Q: What does HSE06 hybrid DFT give for tetragonal ZrAg4Se4 [I-42m]?
A: The calculated minimum direct band gap is 2.39 eV and the bandgap calculated with spin–orbit coupling (SOC) is 1.89 eV.

Task: estimate the HSE06 hybrid DFT result for rhombohedral Bi3YO6 [R-3].
Answer: calculated minimum direct band gap 3.55 eV and bandgap calculated with spin–orbit coupling (SOC) 3.03 eV

Q: What does r2SCAN meta-GGA give for orthorhombic Ag2Se [Pnma]?
A: The calculated minimum direct band gap is 0.13 eV.
When Ag2Se (P212121) is measured, the band gap is 0.08 eV (293 K).

Q: What does r2SCAN meta-GGA give for tetragonal AlCd2CuTe4 [I-42m]?
A: The calculated minimum direct band gap is 1.30 eV.